r²SCAN with HSE06's shift gives amorphous Al39Nb23Hf21Ti17 oxide (remark: a learned potential made the glass) a theoretical Tauc optical gap of 4.36 eV and a RI at 633 nm of 2.071.